DFT results

monoclinic HfO2, interstitial molybdenum atom, charge -3, spin 1/2, about C1 symmetry, nucleus: Hf with 7 O at 2.04 to 2.25 Å, 4.4 Å from the atom with the most spin by DD-PBE0 on HSE06 geometries (remark: hardly checked against measurements for such a metal; this charge is never the stable one; the orbital term is left out, and may be large; the isotropic part lacks core polarization) -> isotropic hyperfine coupling constant of ¹⁷⁷Hf 12.1 MHz, axial part (A∥ − A_iso)/2 of the ¹⁷⁷Hf hyperfine tensor 0.67 MHz